Formula & Symmetry & Functional & Remark & Enthalpy of formation [eV atom⁻¹] \\
\hline
SnSi4C3Ge2 & P3m1 & PET-MAD-S 1.6 (machine-learned potential) & - & 0.35 \\
SnSiO$_{4}$ & P2$_{1}$ & DFT-LDA & doubtful: it includes the strain energy of another functional's geometry & -2.28 \\
SnGe3Te4 & C2/m & DFT (PBE) & doubtful: it includes the strain energy of another functional's geometry & -0.12 \\
MgAl$_{2}$HfO$_{6}$ & R32 & DFT (PBE) & - & -2.98 \\